Computed values

According to r2SCAN, PrTa3O9 in P21/m has an elastic tensor component C44 of 66.3 GPa, an elastic tensor component C55 of 114 GPa, an elastic tensor component C66 of 89.2 GPa, an elastic tensor component C15 of -0.6 GPa, an elastic tensor component C25 of 13.1 GPa and an elastic tensor component C35 of 0.0 GPa.
According to r2SCAN+rVV10, NpU2Rb3Se6 in #12 has a net magnetic moment μ of 0.00 μB per atom.
According to HSE06, NbK2CsO4 in #121 has a calculated energy gap of 5.45 eV.
According to r2SCAN+rVV10, ScTe5 in #63 has a density of electronic states at ε_F of 0.26 per eV per atom.
According to r2SCAN, K2BO3H in #62 has an electron effective mass along b of 0.48 m0, an electron effective mass along the a axis of 0.60 m0 and an electron effective mass m_e* along the c direction of 0.61 m0.
At the r2SCAN level, NbRu2Si in #123 shows a nearest-neighbour Ru–Si distance of 2.51 Å and a nearest-neighbour Ru–Nb distance of 2.76 Å.
At the r2SCAN+rVV10 level, Sr2NaSbBr8 in #10 shows a [101]-direction electron mass of 0.34 m0 and an electron effective mass along a direction 2° from [10−1] of 6.2 m0.
According to r2SCAN, ordered Cu3In0.2Al0.8 in #123 has a ρλ along the worst axis of 9.90 ×10⁻¹⁶ Ω m².